Relaxed structures from a DFT study of these cases:
- a Si dangling bond (backed by two N and one O) with added S near the interface of Si4O5N2 on Si(001)
- a Si dangling bond (backed by two N and one O) near the interface of Si4O5N2 on Si(001)

They can include metastable forms and reference structures, such as a clean host or a free molecule. Learned potentials proposed many of the starting structures, and made any amorphous part.

A periodic cell (H5N22O54SSi154, charge +1), relaxed in r2SCAN:
236
Lattice="11.5491 0 0 0 11.5491 0 -0.5436 -0.5228 28.8671" pbc="T T T"
O 10.916 7.295 0.17
O 0.396 11.351 0.327
O 3.308 11.332 0.361
Si 10.299 11.424 0.498
Si 2.195 3.555 0.646
Si 9.298 3.847 0.565
O 5.145 6.023 0.608
Si 4.954 11.263 0.635
Si 4.574 7.537 0.668
Si 5.194 3.279 0.819
Si 9.471 7.447 1.002
Si 2.271 7.586 1.017
Si 1.845 11.353 1.136
Si 9.558 1.794 1.821
O 5.551 8.069 1.863
Si 5.471 5.229 2.043
Si 1.793 5.523 2.032
Si 9.546 9.579 1.966
Si 5.49 1.465 2.152
Si 1.832 1.836 2.249
Si 9.381 5.518 2.234
Si 5.534 9.661 2.305
Si 1.814 9.413 2.392
Si 7.586 1.723 3.273
Si 11.347 1.863 3.418
Si 7.392 5.601 3.42
Si 11.403 5.555 3.43
Si 7.618 9.653 3.401
Si 3.647 5.552 3.51
Si 11.33 9.461 3.516
Si 3.696 1.725 3.635
Si 3.681 9.562 3.75
Si 7.497 3.652 4.744
Si 7.498 7.607 4.71
Si 7.584 -0.065 4.829
Si 11.356 7.498 4.816
Si 11.36 11.448 4.795
Si 3.696 3.684 4.929
Si 11.374 3.706 4.872
Si 3.699 7.504 4.883
Si 3.642 11.443 5.063
Si 9.405 7.534 6.137
Si 9.473 -0.103 6.203
Si 1.743 3.684 6.243
Si 5.643 3.672 6.222
Si 9.412 3.703 6.171
Si 1.734 7.535 6.189
Si 5.641 7.555 6.188
Si 5.659 11.428 6.229
Si 1.664 -0.112 6.261
Si 9.419 5.632 7.544
Si 1.715 9.473 7.541
Si 9.445 9.478 7.513
Si 1.726 1.782 7.619
Si 5.625 1.769 7.602
Si 9.455 1.797 7.578
Si 1.744 5.629 7.582
Si 5.644 5.626 7.557
Si 5.618 9.48 7.556
Si 3.679 1.755 8.926
Si 7.537 1.762 8.947
Si 3.696 5.636 8.919
Si 7.532 5.635 8.949
Si 11.352 5.637 8.926
Si 3.653 9.498 8.876
Si 7.538 9.492 8.911
Si 11.356 9.489 8.901
Si 11.364 1.781 8.959
Si -0.167 -0.159 10.306
Si 3.661 -0.165 10.288
Si 7.527 -0.157 10.319
Si -0.166 3.7 10.289
Si 3.68 3.68 10.262
Si 7.522 3.687 10.275
Si -0.167 7.59 10.269
Si 3.662 7.596 10.256
Si 7.532 7.584 10.278
Si 9.444 3.639 11.608
Si 1.769 3.662 11.642
Si 5.595 3.686 11.626
Si 9.465 7.616 11.622
Si 5.585 7.666 11.61
Si 1.762 -0.166 11.688
Si 5.567 -0.153 11.662
Si 9.462 -0.149 11.672
Si 1.749 7.569 11.656
Si 9.508 5.613 12.817
Si 5.531 5.696 12.839
Si 5.562 1.766 13.018
Si 9.451 1.759 13.049
Si 1.763 5.596 12.959
Si 1.743 1.755 13.063
Si 1.806 9.469 13.081
Si 5.613 9.53 13.104
Si 9.458 9.504 13.062
Si 7.534 5.762 14.001
Si -0.204 5.444 14.253
Si 3.694 5.684 14.316
Si 7.487 1.727 14.379
Si 3.669 1.814 14.44
Si -0.153 9.426 14.403
Si -0.189 1.702 14.454
Si 3.712 9.473 14.529
Si 7.562 9.646 14.493
Si 7.343 3.865 15.271
Si -0.119 7.37 15.529
Si 7.557 7.55 15.507
Si 3.615 3.81 15.743
Si -0.197 -0.246 15.829
Si 3.726 -0.094 15.825
Si -0.25 3.618 15.832
Si 3.739 7.491 15.873
Si 7.614 -0.009 16.055
Si 9.079 3.873 16.751
Si 5.632 4.446 16.784
Si 9.481 7.097 16.782
Si 5.819 6.801 16.871
Si 1.686 6.89 16.945
Si 1.736 0.175 17.041
H 1.71 1.674 17.023
Si 1.713 4.378 17.078
Si 5.572 -0.03 17.326
N 9.313 5.44 17.402
Si 9.657 -0.054 17.512
O 8.315 2.763 17.758
O 1.351 7.85 18.234
O 5.365 10.126 18.218
O 6.069 3.96 18.315
O 6.571 7.032 18.295
N 5.645 1.362 18.421
N 9.761 7.658 18.407
O 10.24 1.106 18.542
O 1.984 3.703 18.549
O 9.372 10.237 18.491
Si 6.915 2.601 18.603
Si 9.719 6.026 18.951
Si 1.836 -0.042 19.383
O 11.164 5.475 19.439
O 3.389 8.709 19.521
Si 9.318 8.922 19.452
N 3.553 -0.08 19.605
Si 4.418 9.959 19.561
Si 1.796 8.39 19.694
Si 4.538 1.34 19.796
Si 7.081 6.969 19.857
N 1.038 1.498 19.957
Si 1.924 3.049 20.043
Si 10.862 1.332 20.051
O 7.438 2.282 20.087
N 8.52 5.921 20.121
N 7.745 8.599 20.068
N 1.163 10.003 20.063
N 3.481 2.533 20.58
O 1.35 7.125 20.69
O 7.551 -0.334 20.814
Si 0.449 5.718 20.82
S 5.433 6.286 20.839
O 10.335 9.039 20.768
O 5.375 9.754 20.84
O 10.592 0.009 20.929
O 10.147 2.523 20.892
O 1.325 4.308 20.972
Si 6.979 9.718 21.093
Si 7.062 1.163 21.228
Si -0.13 10.197 21.19
N 5.379 1.179 21.336
Si 9.009 5.651 21.731
N 10.752 5.872 22.032
H 2.922 0.528 22.095
Si 3.896 1.624 22.08
O 8.622 4.165 22.243
Si 9.25 2.684 22.263
O 8.009 1.644 22.446
O 8.115 6.714 22.572
O 7.293 9.286 22.638
O 0.519 10.366 22.682
Si 7.237 7.826 23.337
O 5.657 7.447 23.442
O 10.18 2.453 23.558
O 3.962 2.047 23.657
H 1.327 4.813 23.716
Si 10.96 6.169 23.719
O 10.796 7.757 24.07
Si 1.002 10.892 24.166
H 7.031 4.448 24.312
N 0.861 5.476 24.322
O 2.513 -0.067 24.373
O 3.225 8.107 24.372
O 9.656 5.544 24.48
O 0.054 0.56 24.635
Si 4.701 7.525 24.728
Si 3.581 1.039 24.916
Si 10.487 1.678 24.934
N 7.852 7.762 24.944
N 0.875 9.493 25.144
N 7.102 4.968 25.177
Si 8.386 6.094 25.325
Si 10.9 8.761 25.343
O 4.909 0.269 25.44
O 4.582 6.04 25.415
O 9.789 9.928 25.438
O 9.205 0.938 25.602
Si 2.19 8.514 25.571
N 5.379 8.629 25.862
O 11.001 2.791 25.979
Si 1.349 5.561 25.973
N 7.274 10.56 26.044
O 3.03 1.953 26.138
Si 7.064 8.837 26.054
Si 5.73 5.158 26.179
Si 8.902 11.031 26.238
O 1.81 7.087 26.25
O 2.472 4.477 26.413
Si 5.934 -0.074 26.662
O 10.868 7.92 26.724
O 2.95 9.39 26.692
N 5.095 3.68 26.803
Si 3.402 3.29 27.007
N 0.003 5.262 27.017
N 8.863 6.148 26.959
Si 4.45 9.116 27.196
O 6.497 1.304 27.311
Si -0.399 3.622 27.343
O 6.286 6.033 27.445
Si 10.453 6.515 27.426
O 7.459 8.387 27.576
O 9.235 11.033 27.838
Si 6.08 2.758 27.922
N 5.1 10.555 27.904
Si 7.623 6.798 27.954
O 0.714 2.833 28.207
O 9.89 3.594 28.328
O 4.378 7.913 28.259
O 7.423 3.456 28.495
H 1.204 7.315 28.533
N 3.188 2.981 28.734

A periodic cell (H5N22O54SSi154, net moment 1 μB), relaxed in r2SCAN:
236
Lattice="11.5491 0 0 0 11.5491 0 -0.5436 -0.5228 28.8671" pbc="T T T"
O 10.922 7.295 0.165
O 0.403 11.348 0.3
O 3.311 11.323 0.327
Si 10.308 11.418 0.499
Si 2.201 3.555 0.649
Si 9.306 3.842 0.566
O 5.153 6.023 0.591
Si 4.954 11.254 0.63
Si 4.576 7.534 0.657
Si 5.201 3.281 0.824
Si 9.479 7.446 1.008
Si 2.276 7.586 1.014
Si 1.852 11.35 1.121
Si 9.566 1.788 1.809
O 5.558 8.069 1.843
Si 5.476 5.233 2.035
Si 1.796 5.522 2.018
Si 9.557 9.579 1.959
Si 5.491 1.458 2.136
Si 1.841 1.826 2.229
Si 9.384 5.512 2.228
Si 5.54 9.661 2.288
Si 1.822 9.42 2.377
Si 7.589 1.719 3.262
Si 11.357 1.858 3.409
Si 7.394 5.601 3.414
Si 11.408 5.556 3.426
Si 7.622 9.65 3.389
Si 3.652 5.557 3.502
Si 11.342 9.453 3.512
Si 3.7 1.723 3.629
Si 3.692 9.563 3.738
Si 7.499 3.648 4.733
Si 7.501 7.606 4.703
Si 7.586 -0.068 4.817
Si 11.358 7.496 4.809
Si 11.365 11.446 4.78
Si 3.701 3.684 4.913
Si 11.381 3.701 4.858
Si 3.701 7.51 4.871
Si 3.644 11.446 5.048
Si 9.409 7.529 6.134
Si 9.48 -0.108 6.19
Si 1.748 3.681 6.234
Si 5.646 3.67 6.213
Si 9.417 3.698 6.161
Si 1.738 7.531 6.183
Si 5.642 7.553 6.182
Si 1.669 11.433 6.249
Si 5.66 11.424 6.219
Si 9.42 5.627 7.539
Si 1.711 9.473 7.53
Si 5.619 9.479 7.548
Si 9.446 9.476 7.506
Si 1.726 1.778 7.607
Si 5.627 1.765 7.591
Si 9.456 1.791 7.568
Si 1.746 5.626 7.575
Si 5.649 5.624 7.551
Si 3.68 1.752 8.917
Si 7.538 1.758 8.94
Si 3.698 5.631 8.914
Si 7.534 5.628 8.947
Si 11.356 5.63 8.923
Si 3.649 9.495 8.867
Si 7.539 9.488 8.906
Si 11.36 9.484 8.898
Si 11.368 1.778 8.953
Si 3.66 7.596 10.25
Si -0.172 -0.162 10.305
Si 3.66 -0.168 10.28
Si 7.525 -0.161 10.316
Si -0.171 3.693 10.289
Si 3.682 3.675 10.259
Si 7.523 3.68 10.274
Si -0.171 7.587 10.267
Si 7.532 7.582 10.277
Si 9.442 3.638 11.61
Si 1.769 3.655 11.638
Si 5.596 3.683 11.625
Si 9.465 7.607 11.623
Si 5.582 7.661 11.605
Si 1.764 -0.171 11.683
Si 5.565 -0.158 11.658
Si 9.46 -0.155 11.675
Si 1.748 7.561 11.652
Si 9.493 5.61 12.828
Si 5.535 5.695 12.841
Si 5.561 1.759 13.016
Si 1.756 5.588 12.96
Si 1.741 1.75 13.063
Si 9.446 1.757 13.053
Si 1.802 9.464 13.077
Si 5.612 9.526 13.105
Si 9.452 9.497 13.068
Si 7.525 5.765 14.015
Si -0.212 5.438 14.25
Si 3.693 5.674 14.307
Si -0.19 1.698 14.45
Si 7.482 1.724 14.377
Si 3.671 1.809 14.437
Si -0.153 9.42 14.398
Si 3.71 9.464 14.525
Si 7.556 9.634 14.502
Si 7.34 3.86 15.277
Si -0.128 7.365 15.528
Si 7.542 7.547 15.546
Si 3.608 3.806 15.744
Si -0.201 -0.251 15.826
Si 3.728 -0.101 15.823
Si -0.261 3.611 15.835
Si 3.726 7.479 15.87
Si 7.613 -0.012 16.056
Si 9.075 3.867 16.746
Si 5.625 4.437 16.782
Si 9.479 7.094 16.773
Si 5.792 6.789 16.887
Si 1.679 6.882 16.934
Si 1.736 0.173 17.03
H 1.716 1.672 17.032
Si 1.703 4.374 17.069
Si 5.574 -0.036 17.317
N 9.304 5.436 17.407
Si 9.653 -0.056 17.497
O 8.31 2.765 17.773
O 1.353 7.841 18.236
O 5.369 10.123 18.227
O 6.053 3.96 18.331
N 5.644 1.356 18.425
O 6.422 6.986 18.395
N 9.755 7.65 18.414
O 10.235 1.101 18.54
O 9.379 10.238 18.497
Si 6.907 2.603 18.602
O 1.982 3.712 18.553
Si 9.722 6.016 18.941
Si 1.833 -0.046 19.366
O 11.159 5.465 19.448
Si 9.336 8.925 19.447
O 3.396 8.696 19.537
N 3.55 -0.087 19.612
Si 4.417 9.956 19.56
Si 1.796 8.385 19.688
Si 4.536 1.334 19.792
Si 7.126 6.987 19.862
Si 10.86 1.327 20.042
N 1.037 1.495 19.955
Si 1.921 3.045 20.036
O 7.421 2.298 20.097
N 8.518 5.912 20.12
N 7.753 8.605 20.069
N 1.165 9.998 20.058
N 3.48 2.531 20.577
O 1.355 7.118 20.691
O 7.55 -0.325 20.809
Si 0.452 5.713 20.82
O 10.339 9.037 20.774
O 5.379 9.738 20.84
O 10.594 0.006 20.928
O 10.143 2.516 20.889
S 5.445 6.3 20.911
O 1.326 4.303 20.978
Si 6.982 9.73 21.091
Si 7.053 1.171 21.228
Si -0.123 10.198 21.188
N 5.372 1.169 21.339
Si 9.017 5.646 21.733
N 10.751 5.873 22.03
H 2.909 0.528 22.092
Si 3.887 1.619 22.077
O 8.622 4.162 22.239
Si 9.251 2.676 22.261
O 8.004 1.644 22.448
O 8.088 6.715 22.536
O 7.303 9.291 22.634
O 0.528 10.371 22.677
Si 7.252 7.834 23.341
O 5.667 7.438 23.411
O 10.18 2.449 23.555
O 3.959 2.049 23.651
H 1.263 4.739 23.735
Si 10.965 6.169 23.718
O 10.804 7.755 24.068
Si 1.01 10.895 24.163
H 7.063 4.412 24.323
N 0.864 5.469 24.311
O 3.238 8.099 24.347
O 2.52 -0.065 24.368
O 9.646 5.546 24.455
O 0.062 0.563 24.631
Si 4.712 7.518 24.714
Si 3.588 1.041 24.916
Si 10.491 1.677 24.936
N 7.86 7.759 24.937
N 0.884 9.49 25.131
N 7.11 4.963 25.17
Si 8.391 6.088 25.328
Si 10.91 8.761 25.343
O 4.919 0.269 25.425
O 4.598 6.031 25.389
O 9.797 9.927 25.431
O 9.211 0.932 25.597
Si 2.202 8.51 25.55
N 5.389 8.622 25.841
O 11.003 2.797 25.972
Si 1.355 5.554 25.966
N 7.28 10.558 26.031
O 3.037 1.953 26.134
Si 7.071 8.837 26.051
Si 5.737 5.148 26.174
O 1.816 7.083 26.22
Si 8.907 11.027 26.241
O 2.482 4.472 26.393
Si 5.938 -0.077 26.658
O 10.881 7.917 26.718
O 2.965 9.387 26.662
N 5.103 3.675 26.796
Si 3.408 3.289 27.012
N 0.011 5.26 27.009
N 8.875 6.15 26.953
Si 4.458 9.11 27.185
O 6.498 1.303 27.301
Si -0.389 3.62 27.346
O 6.299 6.037 27.424
Si 10.465 6.514 27.428
O 7.467 8.383 27.567
O 9.236 11.023 27.834
Si 6.086 2.756 27.928
N 5.107 10.546 27.889
Si 7.633 6.794 27.958
O 0.73 2.831 28.193
O 4.377 7.894 28.23
O 9.898 3.597 28.323
O 7.439 3.452 28.476
H 1.217 7.31 28.525
N 3.196 2.986 28.728

A periodic cell (H5N22O54SSi154, charge +1, net moment 2 μB), relaxed in r2SCAN:
236
Lattice="11.5491 0 0 0 11.5491 0 -0.5436 -0.5228 28.8671" pbc="T T T"
O 10.922 7.294 0.166
O 0.401 11.349 0.315
O 3.312 11.327 0.344
Si 10.305 11.421 0.496
Si 2.201 3.553 0.642
Si 9.304 3.844 0.561
O 5.156 6.021 0.597
Si 4.957 11.259 0.625
Si 4.581 7.533 0.655
Si 5.2 3.279 0.815
Si 9.477 7.445 1.001
Si 2.279 7.584 1.01
Si 1.851 11.35 1.126
Si 9.564 1.791 1.814
O 5.562 8.071 1.844
Si 5.478 5.23 2.037
Si 1.798 5.522 2.024
Si 9.552 9.578 1.961
Si 5.495 1.462 2.142
Si 1.839 1.831 2.24
Si 9.385 5.514 2.229
Si 5.541 9.66 2.295
Si 1.82 9.412 2.383
Si 7.591 1.719 3.267
Si 11.354 1.859 3.411
Si 7.397 5.599 3.415
Si 11.408 5.553 3.425
Si 7.622 9.651 3.395
Si 3.653 5.55 3.502
Si 11.337 9.457 3.511
Si 3.702 1.721 3.628
Si 3.688 9.56 3.74
Si 7.501 3.648 4.738
Si 7.502 7.606 4.705
Si 7.588 -0.068 4.823
Si 11.36 7.496 4.81
Si 11.365 11.445 4.787
Si 3.701 3.682 4.92
Si 11.38 3.703 4.864
Si 3.703 7.503 4.875
Si 3.646 11.441 5.054
Si 9.41 7.53 6.133
Si 9.479 -0.107 6.196
Si 1.748 3.68 6.236
Si 5.647 3.668 6.216
Si 9.417 3.699 6.164
Si 1.738 7.532 6.183
Si 5.644 7.552 6.183
Si 5.662 11.425 6.222
Si 1.67 11.434 6.252
Si 9.422 5.628 7.538
Si 1.716 9.472 7.533
Si 9.448 9.476 7.507
Si 1.728 1.779 7.611
Si 5.627 1.766 7.595
Si 9.458 1.793 7.572
Si 1.746 5.626 7.575
Si 5.647 5.623 7.551
Si 5.62 9.479 7.55
Si 3.681 1.752 8.92
Si 7.539 1.758 8.941
Si 3.698 5.632 8.914
Si 7.535 5.63 8.944
Si 11.356 5.632 8.922
Si 3.653 9.495 8.869
Si 7.54 9.488 8.906
Si 11.36 9.484 8.897
Si 11.368 1.777 8.953
Si -0.169 -0.162 10.303
Si 3.661 -0.168 10.281
Si 7.526 -0.16 10.314
Si -0.169 3.694 10.286
Si 3.681 3.676 10.258
Si 7.522 3.682 10.271
Si -0.169 7.586 10.265
Si 3.661 7.595 10.25
Si 7.532 7.581 10.274
Si 9.443 3.638 11.607
Si 1.769 3.657 11.638
Si 5.596 3.685 11.623
Si 9.466 7.608 11.62
Si 5.584 7.661 11.605
Si 1.763 -0.171 11.684
Si 5.567 -0.158 11.658
Si 9.461 -0.156 11.671
Si 1.749 7.563 11.652
Si 9.494 5.61 12.822
Si 5.532 5.695 12.838
Si 5.562 1.761 13.013
Si 9.448 1.756 13.047
Si 1.756 5.59 12.956
Si 1.742 1.751 13.059
Si 1.804 9.464 13.076
Si 5.613 9.526 13.103
Si 9.453 9.497 13.064
Si 7.526 5.766 14.015
Si -0.212 5.439 14.249
Si 3.691 5.676 14.308
Si -0.189 1.698 14.449
Si 7.485 1.724 14.375
Si 3.671 1.809 14.437
Si -0.154 9.42 14.398
Si 3.712 9.465 14.525
Si 7.558 9.635 14.5
Si 7.338 3.86 15.272
Si -0.127 7.365 15.525
Si 7.542 7.548 15.542
Si 3.608 3.806 15.74
Si -0.198 -0.25 15.824
Si 3.728 -0.1 15.822
Si -0.258 3.612 15.83
Si 3.727 7.481 15.869
Si 7.614 -0.011 16.053
Si 9.074 3.866 16.747
Si 5.627 4.438 16.782
Si 9.48 7.093 16.774
Si 5.793 6.792 16.889
Si 1.678 6.884 16.936
Si 1.737 0.173 17.031
H 1.713 1.672 17.026
Si 1.705 4.374 17.07
Si 5.574 -0.034 17.319
N 9.304 5.435 17.404
Si 9.656 -0.055 17.499
O 8.309 2.763 17.767
O 1.351 7.845 18.233
O 5.369 10.122 18.222
O 6.055 3.961 18.326
N 5.644 1.358 18.422
O 6.422 6.985 18.395
N 9.753 7.649 18.411
O 10.236 1.103 18.538
O 1.983 3.709 18.549
O 9.38 10.236 18.49
Si 6.907 2.602 18.602
Si 9.722 6.016 18.942
Si 1.835 -0.046 19.37
O 11.16 5.466 19.443
Si 9.337 8.925 19.447
O 3.396 8.695 19.53
N 3.552 -0.087 19.607
Si 4.418 9.955 19.558
Si 1.797 8.386 19.688
Si 4.536 1.334 19.793
Si 7.128 6.989 19.863
Si 10.861 1.328 20.043
N 1.038 1.495 19.952
Si 1.921 3.045 20.036
O 7.422 2.299 20.095
N 8.517 5.912 20.119
N 7.754 8.606 20.067
N 1.166 9.998 20.058
N 3.481 2.532 20.575
O 1.356 7.118 20.687
O 7.551 -0.324 20.805
Si 0.453 5.713 20.818
O 10.341 9.036 20.77
O 5.38 9.738 20.836
O 10.593 0.005 20.924
O 10.143 2.517 20.887
S 5.444 6.304 20.913
O 1.326 4.304 20.974
Si 6.983 9.732 21.09
Si 7.055 1.172 21.227
Si -0.122 10.198 21.187
N 5.373 1.169 21.337
Si 9.017 5.645 21.732
N 10.752 5.873 22.028
H 2.909 0.531 22.091
Si 3.889 1.621 22.076
O 8.622 4.162 22.238
Si 9.251 2.677 22.26
O 8.005 1.644 22.447
O 8.086 6.714 22.534
O 7.303 9.293 22.632
O 0.527 10.37 22.677
Si 7.253 7.836 23.338
O 5.667 7.438 23.41
O 10.182 2.451 23.553
O 3.962 2.048 23.651
H 1.264 4.737 23.735
Si 10.966 6.168 23.716
O 10.805 7.753 24.07
Si 1.01 10.894 24.161
H 7.061 4.412 24.322
N 0.864 5.467 24.311
O 3.237 8.103 24.349
O 2.521 -0.068 24.367
O 9.647 5.545 24.454
O 0.063 0.563 24.631
Si 4.711 7.52 24.711
Si 3.588 1.038 24.913
Si 10.492 1.678 24.933
N 7.86 7.759 24.936
N 0.884 9.492 25.133
N 7.11 4.963 25.169
Si 8.392 6.087 25.324
Si 10.91 8.761 25.343
O 4.918 0.268 25.428
O 4.596 6.033 25.39
O 9.797 9.926 25.432
O 9.212 0.935 25.597
Si 2.201 8.511 25.551
N 5.39 8.623 25.841
O 11.004 2.797 25.971
Si 1.355 5.555 25.963
Si 7.073 8.837 26.049
N 7.282 10.558 26.034
O 3.036 1.949 26.134
Si 5.736 5.151 26.17
O 1.815 7.083 26.222
Si 8.909 11.029 26.237
O 2.48 4.473 26.397
Si 5.94 -0.076 26.655
O 10.88 7.92 26.721
O 2.963 9.385 26.669
N 5.101 3.676 26.794
Si 3.407 3.288 27.004
N 0.012 5.261 27.012
N 8.875 6.149 26.952
Si 4.459 9.109 27.182
O 6.501 1.302 27.303
Si -0.391 3.622 27.341
O 6.296 6.035 27.426
Si 10.464 6.515 27.425
O 7.466 8.383 27.567
O 9.239 11.027 27.833
Si 6.086 2.756 27.92
N 5.107 10.547 27.891
Si 7.631 6.794 27.951
O 0.724 2.83 28.196
O 4.382 7.899 28.235
O 9.898 3.596 28.324
O 7.434 3.454 28.482
H 1.215 7.311 28.524
N 3.195 2.983 28.728

A periodic cell (H5N22O54SSi154, charge -1), relaxed in r2SCAN:
236
Lattice="11.5491 0 0 0 11.5491 0 -0.5436 -0.5228 28.8671" pbc="T T T"
O 10.914 7.297 0.162
O 3.308 11.331 0.349
O 0.399 11.352 0.311
Si 10.302 11.421 0.501
Si 9.3 3.844 0.57
O 5.138 6.028 0.604
Si 4.952 11.261 0.645
Si 2.195 3.559 0.653
Si 4.564 7.539 0.674
Si 5.194 3.283 0.826
Si 9.473 7.45 1.006
Si 2.265 7.589 1.026
Si 1.846 11.354 1.134
Si 9.562 1.791 1.814
O 5.546 8.067 1.866
Si 5.469 5.233 2.041
Si 1.792 5.524 2.027
Si 9.555 9.58 1.962
Si 5.488 1.465 2.147
Si 1.837 1.833 2.239
Si 9.382 5.518 2.229
Si 5.537 9.664 2.299
Si 1.818 9.424 2.389
Si 7.587 1.723 3.269
Si 11.352 1.861 3.415
Si 7.392 5.604 3.416
Si 11.403 5.558 3.431
Si 7.621 9.651 3.394
Si 3.649 5.56 3.51
Si 11.337 9.457 3.519
Si 3.697 1.728 3.636
Si 3.69 9.568 3.747
Si 7.499 3.652 4.738
Si 7.501 7.608 4.707
Si 7.585 -0.066 4.821
Si 11.356 7.498 4.815
Si 11.363 11.45 4.786
Si 3.7 3.689 4.92
Si 11.378 3.704 4.864
Si 3.7 7.513 4.877
Si 3.643 11.45 5.055
Si 9.408 7.531 6.14
Si 9.479 -0.105 6.196
Si 1.747 3.684 6.238
Si 5.646 3.673 6.219
Si 9.416 3.702 6.167
Si 1.737 7.534 6.188
Si 5.642 7.555 6.187
Si 5.66 11.427 6.223
Si 1.669 -0.114 6.252
Si 9.421 5.63 7.546
Si 1.712 9.476 7.534
Si 9.447 9.479 7.512
Si 1.729 1.78 7.607
Si 5.629 1.767 7.595
Si 9.457 1.794 7.573
Si 1.747 5.629 7.579
Si 5.651 5.626 7.557
Si 5.62 9.482 7.553
Si 3.68 1.754 8.918
Si 7.539 1.761 8.945
Si 3.698 5.633 8.919
Si 11.359 5.632 8.928
Si 3.651 9.498 8.871
Si 7.541 9.491 8.912
Si 11.363 9.487 8.902
Si 11.375 1.779 8.951
Si 7.536 5.63 8.954
Si -0.166 -0.157 10.306
Si 3.662 -0.164 10.283
Si 7.528 -0.157 10.322
Si -0.161 3.691 10.288
Si 3.684 3.675 10.261
Si 7.526 3.681 10.28
Si -0.166 7.59 10.27
Si 3.663 7.599 10.254
Si 7.536 7.584 10.282
Si 9.454 3.632 11.605
Si 1.775 3.659 11.645
Si 5.596 3.683 11.627
Si 9.472 7.609 11.624
Si 5.585 7.663 11.609
Si 1.768 -0.168 11.688
Si 5.566 -0.154 11.662
Si 9.467 -0.15 11.675
Si 1.752 7.564 11.658
Si 9.515 5.602 12.813
Si 5.537 5.694 12.84
Si 5.565 1.762 13.023
Si 1.768 5.593 12.97
Si 1.745 1.753 13.069
Si 9.45 1.759 13.058
Si 1.806 9.468 13.083
Si 5.613 9.53 13.107
Si 9.462 9.503 13.064
Si 7.544 5.753 13.983
Si -0.203 5.443 14.252
Si 3.705 5.685 14.32
Si 7.486 1.731 14.385
Si 3.674 1.816 14.445
Si -0.149 9.418 14.404
Si -0.186 1.7 14.457
Si 3.714 9.463 14.533
Si 7.565 9.638 14.488
Si 7.34 3.873 15.278
Si -0.13 7.365 15.538
Si 7.556 7.536 15.486
Si -0.201 -0.251 15.832
Si 3.727 -0.098 15.825
Si -0.256 3.617 15.837
Si 3.62 3.815 15.753
Si 3.743 7.485 15.892
Si 7.614 -0.015 16.056
Si 9.078 3.877 16.748
Si 5.633 4.459 16.798
Si 9.467 7.1 16.778
Si 5.838 6.811 16.875
Si 1.684 6.89 16.939
Si 1.736 0.17 17.037
H 1.715 1.669 17.029
Si 1.709 4.381 17.073
Si 5.573 -0.037 17.322
N 9.314 5.441 17.405
Si 9.651 -0.061 17.509
O 8.323 2.755 17.758
O 6.682 7.091 18.234
O 1.348 7.844 18.238
O 5.361 10.123 18.221
O 6.076 3.945 18.317
N 5.647 1.354 18.423
N 9.765 7.663 18.404
O 10.242 1.099 18.544
O 1.977 3.702 18.548
O 9.364 10.24 18.501
Si 6.923 2.592 18.598
Si 9.711 6.033 18.949
Si 1.834 -0.043 19.378
O 11.16 5.478 19.44
O 3.38 8.718 19.523
Si 9.299 8.914 19.451
N 3.55 -0.078 19.608
Si 4.416 9.958 19.563
Si 1.792 8.388 19.693
Si 4.538 1.34 19.792
Si 7.026 6.95 19.844
Si 10.861 1.33 20.049
N 1.037 1.498 19.959
Si 1.922 3.052 20.039
O 7.449 2.262 20.081
N 8.517 5.928 20.122
N 7.737 8.591 20.074
N 1.158 10.004 20.064
N 3.476 2.531 20.579
O 1.341 7.129 20.697
O 7.549 -0.345 20.834
Si 0.442 5.719 20.817
S 5.425 6.269 20.807
O 10.327 9.04 20.769
O 5.367 9.769 20.847
O 10.592 0.013 20.938
O 10.147 2.522 20.893
O 1.323 4.31 20.973
Si 6.972 9.699 21.095
Si 7.063 1.154 21.227
Si -0.138 10.194 21.186
N 5.379 1.185 21.335
Si 8.999 5.654 21.721
N 10.75 5.865 22.034
H 2.924 0.526 22.098
Si 3.894 1.626 22.075
O 8.625 4.166 22.25
Si 9.247 2.684 22.261
O 8.005 1.645 22.447
O 8.147 6.705 22.614
O 7.278 9.275 22.645
O 0.515 10.361 22.682
Si 7.221 7.809 23.33
O 5.647 7.443 23.47
O 10.175 2.446 23.558
O 3.958 2.047 23.655
H 1.423 4.952 23.681
Si 10.953 6.169 23.716
O 10.783 7.763 24.055
Si 0.998 10.887 24.164
H 7.005 4.486 24.293
N 0.856 5.482 24.329
O 2.507 -0.066 24.377
O 3.216 8.103 24.385
O 9.671 5.542 24.51
O 0.05 0.555 24.637
Si 4.694 7.525 24.744
Si 3.577 1.041 24.915
Si 10.483 1.675 24.934
N 7.843 7.764 24.946
N 0.868 9.489 25.145
N 7.096 4.974 25.176
Si 8.382 6.102 25.324
Si 10.89 8.758 25.332
O 4.905 0.27 25.439
O 4.572 6.041 25.436
O 9.785 9.929 25.436
O 9.201 0.935 25.603
Si 2.183 8.514 25.584
N 5.369 8.634 25.873
O 10.999 2.784 25.981
Si 1.346 5.563 25.978
N 7.269 10.56 26.044
O 3.029 1.957 26.136
Si 7.057 8.835 26.054
Si 5.728 5.16 26.186
Si 8.896 11.029 26.242
O 1.813 7.087 26.269
O 2.47 4.478 26.413
Si 5.929 -0.074 26.665
O 10.862 7.911 26.709
O 2.943 9.398 26.697
N 5.095 3.679 26.805
Si 3.401 3.292 27.014
N -0.003 5.259 27.012
N 8.855 6.148 26.961
Si 4.442 9.123 27.207
O 6.493 1.306 27.308
Si -0.399 3.618 27.344
Si 10.445 6.511 27.422
O 6.285 6.033 27.453
O 7.454 8.389 27.577
O 9.232 11.027 27.838
Si 6.078 2.759 27.93
N 5.097 10.56 27.907
Si 7.621 6.801 27.961
O 0.718 2.835 28.204
O 9.888 3.592 28.323
O 4.367 7.915 28.262
O 7.427 3.452 28.491
H 1.203 7.316 28.541
N 3.188 2.984 28.734
